{"formula": "PbSiGe2", "sg": "R3m", "case": "(11-20) surface, 4.2 Å film", "xc": "PET-OMAD-S (machine-learned potential)", "surface energy [J/m2]": 0.66}
{"formula": "Zr2N2ClBr", "sg": "R3m", "case": "freestanding sheet, 1-layer", "xc": "LDA", "remark": "doubtful", "ionization energy [eV]": 6.30}
{"formula": "HfO2", "sg": "Pca21", "case": "(100) surface, 10.4 Å film", "xc": "PBEsol", "ionization energy [eV]": 7.20}
{"formula": "3R-molybdenum disulfide", "case": "freestanding sheet, 2-layer slab", "xc": "r2SCAN+D3(BJ)", "mean electron mass [m_e]": 0.44}